{"formula": "orthorhombic CsSnBr2I", "sg": "#38", "case": "uniaxial [001] strain of +2%", "xc": "DFT (PBEsol)", "atomic volume [Å³/atom]": 41.2}
{"formula": "HfSnSe2Te2", "case": "sheet", "xc": "DFT (PBEsol)", "remark": "doubtful", "E_vac − EF [eV]": 5.47}